V2Se5 (P21/m); LDA; mean density of states in a window of roughly ±0.4 eV centred on EF: 0.601 states/eV per atom; degree of spin polarisation around EF: 34.92 %; largest atomic spin magnetic moment: 1.038 μB